Calculated properties

Q: What does r²SCAN give for cesium silver iodide (CsAgI<sub>2</sub>) (C2/c, No. 15)?
A: The modulus of rigidity (G) is 4 GPa and the Young's modulus E is 11 GPa.

Task: estimate the r2SCAN+rVV10 result for Ag2 Cu1 O4 P1 (P2<sub>1</sub>/c, No. 14) (remark: the magnetic order is undecided).
Answer: net magnetic moment μ 0.12 μB/atom

Task: estimate the r²SCAN result for titanium silicide (Ti<sub>4</sub>Si) (P4/nmm, No. 129).
Answer: enthalpy of formation -0.30 eV/atom

Q: What does r²SCAN give for Zr9B10N4 (P-6m2)?
A: The enthalpy of formation is -1.36 eV/atom.